First-principles data

Ti0.7Mg0.3O1.7/4H-SiC heterojunction / dielectric-dependent PBE0 (remark: a learned potential made the glass) / calculated insulator bandgap E_g 4.989 eV
Pt(111) on top of wurtzite-type ZnO(11−20) / r2SCAN+rVV10 (remark: this method failed a lab check: a work of adhesion's change between two substrates) / separation work 1.52 J/m² / adhesion work (no more than twice the surface energy of the metal) 1.52 J/m² / Young–Dupré contact angle 106 degrees
R-3m Sr2NI(10-11) on I-42d MgGeP2(110) / r2SCAN+rVV10 / ideal work of separation (W_sep) 0.62 J/m² / shortest interatomic distance across the interface 1.94 Å / dipole-induced potential shift at the interface -0.93 eV
Ta0.6Ti0.4O1.97N0.22/4H-SiC heterojunction / r2SCAN meta-GGA (remark: a learned potential made the glass) / ρ (insulator) 5.887 g/cc / high-frequency dielectric constant of the insulator 4.586